DFT results

1. KMnF2Cl2 [P4/mmm]: DFT (PBEsol) enthalpy of formation -2.0 eV per atom